First-principles data

| Formula | Space group | Case | Functional | Remark | Result |
|---|---|---|---|---|---|
| Ta2Cr3C2N3 | No. 156 | - | vdW-DF3-opt2 | - | near-Fermi-level density of states (DOS, window half-width ≈ 0.2 eV) 0.253 states/eV per atom |
| Nb | - | - | rev-vdW-DF2 | - | near-Fermi-level density of states (DOS, window half-width ≈ 0.2 eV) 1.559 states/eV per atom; average Fermi velocity 5.523 10⁵ m/s |
| CoNi4Cu3 | No. 10 | (001) biaxial strain, ε = +1% | r2SCAN meta-GGA | - | near-Fermi-level density of states (DOS, window half-width ≈ 0.2 eV) 0.856 states/eV per atom; spin polarization P close to the Fermi level -60.27 %; highest spin moment of any atom 2.010 μ_B |
| NiCuAl4 | No. 156 | - | GGA-PBEsol | - | near-Fermi-level density of states (DOS, window half-width ≈ 0.2 eV) 0.348 states/eV per atom |
| Ba2RhPdSn4 | No. 38 | (100) biaxial strain, ε = -3% | r2SCAN meta-GGA | doubtful: the k-mesh, or the interpolation on it, may be too coarse | near-Fermi-level density of states (DOS, window half-width ≈ 0.2 eV) 0.425 states/eV per atom |
| Ag6AlSn3 | Cm | on the lattice of Ag6AlGa3 | r2SCAN meta-GGA | doubtful | near-Fermi-level density of states (DOS, window half-width ≈ 0.2 eV) 0.284 states/eV per atom |
| Ga2B2As3Sb | No. 156 | - | PBEsol+D3(BJ) | - | near-Fermi-level density of states (DOS, window half-width ≈ 0.2 eV) 0.189 states/eV per atom |
| Mn8Sn | No. 139 | -1% strain applied along the [001] axis | OFR2 | - | near-Fermi-level density of states (DOS, window half-width ≈ 0.2 eV) 1.089 states/eV per atom |